Simulation summary

r²SCAN+rVV10 predicts that the band of the twist of SiH2 bonded to I and O (mixed with the rock of SiH2 bonded to I and O; one mode per cell) at the reacting site before the step O-SiH2I* + H2O → O-SiH2(OH)* + HI (earlier: SiH2I2 binds at O-H and loses I as HI) on (101)-oriented alpha-cristobalite SiO₂ with 4.9 Q3 Si-OH surface sites per nm² (A_cell = 1.6 nm²) has a share of the assigned vibration in the band of 62 %.